With PBEsol+DMFT, we obtain for D022 Al3V (space group I4/mmm) a largest lasting moment of a d shell in the paramagnet of 0.153 μB, a largest instantaneous moment of a d shell of 1.842 μB and a mass enhancement of the quasiparticles of 1.250.

Calculations on CoH5La (space group Immm) with PBEsol+DMFT yield a largest lasting moment of a d shell in the paramagnet of 0.222 μB, a largest instantaneous moment of a d shell of 1.312 μB and a mass enhancement of the quasiparticles of 1.517.

With PBEsol+DMFT, we obtain for AlPd2Pt2 (space group I4/mmm) a largest lasting moment of a d shell in the paramagnet of 0.010 μB, a largest instantaneous moment of a d shell of 0.694 μB and a mass enhancement of the quasiparticles of 1.006.

With PBEsol+DMFT, we obtain for MgNi2Te3 (space group P6322) (under biaxial strain of -1.6% in the (0001) plane) a largest lasting moment of a d shell in the paramagnet of 0.221 μB, a largest instantaneous moment of a d shell of 1.006 μB and a mass enhancement of the quasiparticles of 1.567.

Calculations on inverse Heusler AlCoMn2 (under +1.8% shear between [110] and [001]) with PBEsol+DMFT yield a largest lasting moment of a d shell in the paramagnet of 2.377 μB and a largest instantaneous moment of a d shell of 2.845 μB.

Calculations on B2Mn (space group P6/mmm) (uniaxial strain ε = +2.4% along [0001]) with PBEsol+DMFT yield a largest lasting moment of a d shell in the paramagnet of 1.631 μB and a largest instantaneous moment of a d shell of 2.373 μB.

With PBEsol+DMFT, we obtain for NaCl-type MoN a largest lasting moment of a d shell in the paramagnet of 0.216 μB, a largest instantaneous moment of a d shell of 1.711 μB and a mass enhancement of the quasiparticles of 1.229.

Calculations on Hf4NbSe6TaTe6 (space group P1) with PBEsol+DMFT yield a largest lasting moment of a d shell in the paramagnet of 0.490 μB, a largest instantaneous moment of a d shell of 1.800 μB and a mass enhancement of the quasiparticles of 1.143.

Calculations on AgAl5BaNi (space group Imm2) with PBEsol+DMFT yield a largest lasting moment of a d shell in the paramagnet of 0.018 μB, a largest instantaneous moment of a d shell of 0.943 μB and a mass enhancement of the quasiparticles of 1.034.

With PBEsol+DMFT, we obtain for Nb2C (space group P-3m1) (+1.2% shear strain between [1-100] and [11-20]) a largest lasting moment of a d shell in the paramagnet of 0.045 μB, a largest instantaneous moment of a d shell of 1.681 μB and a mass enhancement of the quasiparticles of 1.078.

With PBEsol+DMFT, we obtain for Mo2O3 (space group R-3c) a largest lasting moment of a d shell in the paramagnet of 0.023 μB, a largest instantaneous moment of a d shell of 1.628 μB and a mass enhancement of the quasiparticles of 1.138.

Calculations on AuPdTi (space group I4mm) with PBEsol+DMFT yield a largest lasting moment of a d shell in the paramagnet of 0.134 μB, a largest instantaneous moment of a d shell of 1.609 μB and a mass enhancement of the quasiparticles of 1.161.